Simulation summary

## Ru2OsP12 in P1
B3LYP results
remark: doubtful: it includes the strain energy of another functional's geometry
ΔH_mix relative to OsP4 (P-1) and RuP4 (P-1): 0.659 meV/atom